Ba4Mn3ScO12 (R-3m), at 600 kelvin | r²SCAN+U | median free path (heat carriers): 16 nm | median speed (heat carriers): 2.8 km/s | median lifetime (heat carriers): 5.7 ps
Ba3SrY2Sb2O12 (R3) | r2SCAN meta-GGA (remark: signs depend on the cell's orientation) | second-harmonic coefficient (d33): 0.14 pm/V | second-harmonic coefficient (d11): -0.09 pm/V | second-harmonic coefficient (d31): -0.09 pm/V | second-harmonic coefficient (d22): -0.07 pm/V
Li3TaO4 (C2/m) | r2SCAN meta-GGA | electronic permittivity: 3.72 | ionic permittivity: 31.8 | refractive index: 1.93 | birefringence: 0.292 | reflectance below the gap: 0.100 | electronic polarisability: 8.45 Å³ per formula unit
La2Mn2O3Se2 (I4/mmm) | r²SCAN and PBEsol+U | electronic permittivity: 6.86 | ionic permittivity: 20.6 | refractive index: 2.62 | birefringence: 0.101 | reflectance below the gap: 0.200 | electronic polarisability: 25.5 Å³ per formula unit
CaGaSbO5 (C2/c), electrons | r²SCAN+SOC | highest power factor over relaxation time (300 K): 2.5 ×10¹⁰ W/(m K² s) | highest power factor over relaxation time (600 K): 6.8 ×10¹⁰ W/(m K² s) | highest power factor over relaxation time (900 K): 12 ×10¹⁰ W/(m K² s)
Rb2TcF6 (P-3m1), at 300 kelvin | r2SCAN meta-GGA | lattice thermal conductivity (a): 1.2 W/(m K) | lattice thermal conductivity (b): 1.2 W/(m K) | lattice thermal conductivity (c): 0.99 W/(m K)
CdInSbTe (R3m), at 300 kelvin | r²SCAN+rVV10 | frequency below which heat is carried (50%): 27 cm-1 | frequency below which heat is carried (90%): 59 cm-1
Ba2SrY2Cu2PtO10 (C2/m), at 300 kelvin | r2SCAN meta-GGA | median free path (heat carriers): 22 nm | median speed (heat carriers): 2.4 km/s | median lifetime (heat carriers): 8.8 ps
Ba2Ca3Bi4 (P21/c) | r²SCAN+SOC (remark: The undoped crystal's own electrons and holes change the coefficient by 10 μV/K or more up to 10¹⁸ per cm³ at 300 K, up to 10¹⁹ at 600 K and up to 10²⁰ at 900 K, and the second set's often at heavier doping and lower temperature too. Those values hang on the gap, and on giving electrons and holes the same relaxation time. r2SCAN usually makes a gap too narrow. HSE06 gives these bands a gap of 0.31 eV) | undoped conductivity over relaxation time (300 K): 0.027 ×10¹⁸ per Ω m s | undoped conductivity over relaxation time (600 K): 0.77 ×10¹⁸ per Ω m s | undoped conductivity over relaxation time (900 K): 2.5 ×10¹⁸ per Ω m s
Ba2AlSbO6 (Fm-3m), at 300 kelvin | r2SCAN meta-GGA | median free path (heat carriers): 60 nm | median speed (heat carriers): 3.7 km/s | median lifetime (heat carriers): 12 ps
Ba2Zr3S8 (C2/m) | r²SCAN+rVV10 | rms displacement along one axis at 298 K (Ba): 0.118 Å | rms displacement along one axis at 298 K (Zr): 0.109 Å | rms displacement along one axis at 298 K (S): 0.117 Å
ScSi4B18C (C2/m), p-type conduction | r²SCAN+SOC (remark: The undoped crystal's own electrons and holes change the coefficient by 10 μV/K or more up to 10¹⁸ per cm³ at 900 K, and the second set's often at heavier doping and lower temperature too. Those values hang on the gap, and on giving electrons and holes the same relaxation time. r2SCAN usually makes a gap too narrow) | Seebeck coefficient at 600 K (doping 1e+18 per cm³): 687 μV/K | Seebeck coefficient at 600 K (doping 1e+19 per cm³): 489 μV/K | Seebeck coefficient at 600 K (doping 1e+20 per cm³): 295 μV/K | Seebeck coefficient at 600 K (doping 1e+21 per cm³): 117 μV/K
CsNiI3 (P63/mmc) | r²SCAN+U+rVV10 | mean on site force constant (Cs): 17 N/m | mean on site force constant (Ni): 65 N/m | mean on site force constant (I): 49 N/m
MgCdZn2Se4 (I-42m), at 300 kelvin | r²SCAN+rVV10 | frequency below which heat is carried in 100 nm grains (50%): 47 cm-1 | frequency below which heat is carried in 100 nm grains (90%): 122 cm-1
LaMoO5 (P21/c), electron transport | r²SCAN+SOC | Seebeck coefficient at 600 K (doping 1e+18 per cm³): -730 μV/K | Seebeck coefficient at 600 K (doping 1e+19 per cm³): -531 μV/K | Seebeck coefficient at 600 K (doping 1e+20 per cm³): -333 μV/K | Seebeck coefficient at 600 K (doping 1e+21 per cm³): -141 μV/K
Zn2Co3O8 (P-1) | r²SCAN+U (remark: without LO-TO splitting) | highest zone-center phonon frequency: 724 cm⁻¹